First-principles data

Ra3Sc2AmO9 (P-3m1) / r2SCAN / magnetic moment at the Am site 3.23 Bohr magnetons